Within SOGGA11, the point defect Ga_{Zn} in orthorhombic perovskite zinc metagermanate (1 out of 8) is found to have a calculated largest energy gap near the Fermi level of 2.012 eV and a calculated energy gap between occupied and unoccupied states of 0.000 eV.